Calculations on Ga5InBAs7 (R3m) with r2SCAN+rVV10+SOC yield a formation energy per atom of -0.26 eV per atom.